Computed values

With GLLB-SC, we obtain for CaAlSiH (P3m1) (-1% biaxial strain in the (0001) plane) an electron effective mass of 0.36 electron masses.
With DFT (r2SCAN), we obtain for ordered LiI₀.₇₅Cl₀.₂₅ (Pm-3m) an electron effective mass of 0.40 electron masses.
Calculations on KLiTe (P4/nmm) (at 4 GPa) with rev-vdW-DF2 (remark: doubtful) yield an electron effective mass of 0.45 electron masses.
Calculations on NaSbN2 (R-3m) with DFT-PBE yield an electron effective mass of 0.19 electron masses.
Calculations on Mg₂PI (R-3m) with DFT-PBEsol yield an electron effective mass of 0.26 electron masses.
With DFT-PBEsol, we obtain for Ba₂ZnN₂ (I4/mmm) (remark: doubtful) an electron effective mass of 0.87 electron masses.
Calculations on rock-salt CaS (Fm-3m) (+2.4% uniaxial strain along [001]) with DFT-PBE (remark: doubtful) yield an electron effective mass of 0.43 electron masses.
With DFT-PBEsol, we obtain for BaSb₂O₆ (P-31m) an electron effective mass of 0.43 electron masses.
Calculations on BeZnS₂ (P-4m2) (under uniaxial strain of +0.5% in the [100] direction) with DFT-PBE (remark: doubtful) yield an electron effective mass of 0.43 electron masses.
With GLLB-SC, we obtain for Li₈SnO₆ (R-3) an electron effective mass of 0.70 electron masses.
With r2SCAN+D3(BJ), we obtain for LiAg₃Cl₄ (Pm-3m) an electron effective mass of 0.30 electron masses.
With DFT (LDA), we obtain for LiI (Fm-3m) (under biaxial strain of +1.5% in the (001) plane) an electron effective mass of 0.58 electron masses.
Calculations on AgNCO (R3m) with TASK yield an electron effective mass of 0.68 electron masses.
With DFT-PBEsol, we obtain for CuBr (P63mc) an electron effective mass of 0.12 electron masses. As measured, CuBr (cubic (Td), F-43m) has an electron mass of 0.25 m_e (single crystal).
With DFT-PBEsol, we obtain for ZrSiC2 (R3m) an electron effective mass of 0.49 electron masses.
Calculations on TiSiO₄ (I-4m2) with DFT (r2SCAN) (remark: doubtful: the cell's symmetry or starting geometry may have kept it from a lower structure) yield an electron effective mass of 3.84 electron masses.
With mBJ, we obtain for MgGeN₂ (R-3m) an electron effective mass of 0.45 electron masses.
With rSCAN, we obtain for ordered Ga₀.₅Al₀.₅Sb (P-4m2) an electron effective mass of 0.13 electron masses.
Calculations on BaCu2Se2 (I4/mmm) (-1% biaxial strain in the (001) plane) with r2SCAN+SOC yield an electron effective mass of 0.25 electron masses.
Calculations on Al₃PAs₂ (I-4m2) with DFT-PBEsol (remark: doubtful) yield an electron effective mass of 0.32 electron masses.
With DFT (r2SCAN), we obtain for w-BN (P6₃mc) an electron effective mass of 0.40 electron masses.
Calculations on HfSiC₂ (P3m1) with LDA (VWN) yield an electron effective mass of 0.33 electron masses.
With r2SCAN+D3(BJ), we obtain for InGaAlP₃ (P3m1) (ε = +2.4% along [0001], all other strain components zero) an electron effective mass of 0.14 electron masses.
Calculations on B2NP (P3m1) (+1.5% biaxial strain in the (0001) plane) with DFT-PBEsol yield an electron effective mass of 0.41 electron masses.
Calculations on ZnTe (F-43m) (-1% biaxial strain in the (001) plane) with DFT (LDA) yield an electron effective mass of 0.09 electron masses. When unstrained ZnTe (cubic (Td), F-43m) is measured, the electron mass is 0.12 m_e (single crystal).
Calculations on rosiaite-type PbSb₂O₆ with GLLB-SC yield an electron effective mass of 0.46 electron masses.
Calculations on K₃AuO (Pm-3m) with DFT-PBE yield an electron effective mass of 0.36 electron masses.
With DFT-PBEsol, we obtain for Mg₆BiAs₃ (Cm) an electron effective mass of 0.06 electron masses.
With DFT (LDA), we obtain for Nowotny–Juza LiMgAs (pressurized to 20 GPa) an electron effective mass of 0.27 electron masses.
With revPBE, we obtain for cubic perovskite CsCaF₃ (Pm-3m) an electron effective mass of 0.48 electron masses.
With optB86b-vdW, we obtain for ordered Sc₀.₅Ga₀.₅N (R-3m) an electron effective mass of 0.51 electron masses.
With PBE+D3, we obtain for antifluorite K₂Te an electron effective mass of 0.30 electron masses.